DFT results

We ran HSE06-D3(BJ)//r2SCAN+rVV10 on the reaction SbH3(g) → SbH2* + H* (dissociative adsorption) at the two atoms of one dimer (bare Si and bare Si) on clean (001) surface of silicon with 2×1 periodicity (2.36 nm² surface cell) (remark: not checked against measurements) and found that its binding energy before reaction (negative if bound) is -1.21 eV and its E_rxn (product vs. separated reactants) is -2.80 eV.
We ran HSE06-D3(BJ)//r2SCAN+rVV10 with a ωB97M-V cluster correction on the reaction O-H* + SiH(NMe2)3 → O-Si(NMe2)3* + H2 (first ligand exchange) on amorphous SiO2 with 4.1 OH per nm² (1.45 nm² cell) (remark: not checked against measurements; one patch of a glass that a learned potential made) and found that its initial-state adsorption energy ΔE_ads (negative if energetically favourable) is -1.32 eV, its reaction energy from separated reactants to separated products is -1.89 eV and its pre-desorption reaction energy E_rxn (vs. separated reactants) is -1.74 eV.